Calculated properties

(0001) face of beta-Si$_3$N$_4$ carrying 6.0 NH$_2$ and 6.0 NH groups per square nanometer, etch step (*N)SnF3 + HF(g) → *NH + SnF4(g) (HF breaking the last Sn-N back bond; once the site has reacted with 2 HF; Sn in place of the reacting Si atom; the site also has a dative bond to *NH; the site also has a dative bond to *NH2), 1.50 nm² surface cell | HSE06-D3(BJ)//r2SCAN+rVV10 with a ωB97M-V cluster correction (remark: not checked against measurements) | energy of adsorption before reaction (negative = favourable): -0.69 eV | ΔE$_{rxn}$ with reactants and products at infinite separation: 1.46 eV | reaction energy ΔE$_r$ (free reactants to adsorbed products, desorption excluded): -1.19 eV | desorption energy of the gas-phase product: 2.65 eV
adsorbed molybdenum cluster of 5 atoms on clean GaN(10$\bar{1}$0), non-reacted adsorption configuration | r2SCAN+rVV10 (remark: this method missed its lab check) | energy of the heaped or upright form less the flat-lying form: 0.89 eV